[r2SCAN+rVV10] freestanding Hf0.5Zr0.5O2 membrane with (110) faces and 8 cation layers, derived from the monoclinic P21/c polymorph, alternating planes of hafnium and zirconium, 2 by 1 cell, pristine surfaces (remark: not checked against measurements; the k-mesh can miss a band edge): EA (bulk band edge, higher-vacuum-level surface) = 1.83 eV, electron affinity measured from the bulk EC to the lower of the two surface vacuum levels = 1.79 eV
[r2SCAN+rVV10] Pbcn HfO2 (111) slab in vacuum (5 cation layers), planes indexed using lattice constants 4.9, 5.7, 5.2 Å, after adsorption of 2 H2O on each face of the 48 Å² cell (remark: not checked against measurements; sensitive to the arrangement of H; the k-mesh can miss a band edge): electron affinity from the bulk CBM, averaged over both surfaces = 2.38 eV